Calculated properties

## Nb5BSi3 (P63/mcm), Al substituting for B, 1 in 4
PBEsol results
substitutional energy: 2.4 eV